{"compound": "o-zirconium(IV) nitride", "system": "Al substitutional on Zr, 4c lattice site at (0.07, 0.25, 0.12) in reduced coordinates", "method": "DFT-HSE06", "(3+/−) transition level above the valence band [eV]": 0.38, "(3+/−) transition level below the conduction band [eV]": 1.60}
{"compound": "(110)-oriented Ba3ZnON2 surface", "space_group": "P4/mmm", "system": "Ba3ZnON2-terminated, with Ba3ZnON2 beneath, from the bulk band edges", "method": "DFT-HSE06", "ionization potential (IP) [eV]": 3.1}